## Ni14CuGe (Amm2)
r2SCAN results
enthalpy of formation: -0.01 eV per atom

## FeRuIrGe (F-43m)
r2SCAN results
3d orbital population per Fe atom (occupied states): 6.5
centre of gravity of the occupied Fe 3d states with respect to the Fermi energy: -4.36 eV
4d orbital population per Ru atom (occupied states): 7.6
centre of gravity of the occupied Ru 4d states with respect to the Fermi energy: -3.25 eV
5d orbital population per Ir atom (occupied states): 8.1
centre of gravity of the occupied Ir 5d states with respect to the Fermi energy: -4.06 eV